Calculated properties

r2SCAN predicts that Sc6Ru5Pt in Immm, No. 71 has a minimum scandium–ruthenium bond distance d_min of 2.75 angstrom and a minimum scandium–platinum bond distance d_min of 2.80 angstrom.

r2SCAN+rVV10 predicts that LiBBr4 in P-42c has a minimum boron–bromine bond distance d_min of 2.03 angstrom and a minimum lithium–bromine bond distance d_min of 2.50 angstrom.

r2SCAN gives Ca5Pd6Si6 in Im-3m, No. 229 a closest Si–Si contact distance of 2.48 angstrom, a minimum palladium–silicon bond distance d_min of 2.50 angstrom, a minimum calcium–palladium bond distance d_min of 3.07 angstrom and a minimum calcium–silicon bond distance d_min of 3.10 angstrom.

r2SCAN predicts that CaPdPtGe2 in I-4m2, No. 119 has a minimum palladium–germanium bond distance d_min of 2.50 angstrom, a minimum platinum–germanium bond distance d_min of 2.50 angstrom and a minimum calcium–germanium bond distance d_min of 3.30 angstrom.

r2SCAN predicts that UCuAsN in P4/nmm has a minimum uranium–nitrogen bond distance d_min of 2.26 angstrom and a minimum copper–arsenic bond distance d_min of 2.45 angstrom.

r2SCAN+rVV10 predicts that SnBiSb2 in P4/mmm has a minimum bismuth–antimony bond distance d_min of 3.11 angstrom and a minimum tin–antimony bond distance d_min of 3.11 angstrom.

r2SCAN predicts that Nb4AuZnC2 in P-6m2, No. 187 has a minimum niobium–carbon bond distance d_min of 2.17 angstrom, a minimum niobium–zinc bond distance d_min of 2.86 angstrom and a minimum niobium–gold bond distance d_min of 2.91 angstrom.

r2SCAN gives ThRuOsGe2 in I-4m2, No. 119 a minimum osmium–germanium bond distance d_min of 2.45 angstrom, a minimum ruthenium–germanium bond distance d_min of 2.45 angstrom and a minimum thorium–ruthenium bond distance d_min of 3.28 angstrom.